Simulation summary

| crystal | case | theory | remark | result |
|---|---|---|---|---|
| an O vacancy in a stack of amorphous HfO2 between TiN(111) electrodes with 5.2 more O per nm² | 3.6 Å from the electrode's outer plane at interface 1, in the amorphous HfO2, at a site bonded to 4 Hf, 8.6×10¹³ per cm² | DFT-HSE06 | one site in one model; includes a false magnetism of the electrode | defect-induced gain in Bader electrons of the electrode 0.11; shortest Hf-Hf distance across the vacancy 3.05 Å |
| Si on Al's site in a stack of amorphous Al2O3 between Mo(110) electrodes | interface 1, a-Al2O3 side, 3.1 Å from the electrode's surface plane, site bonded to 4 O, 8.9×10¹³ /cm² | DFT-r2SCAN | one site in one model | defect-induced gain in Bader electrons of the electrode 0.37; shortest bond length of the Si atom, to O 1.61 Å; qB(Si), the net Bader charge 3.32 e |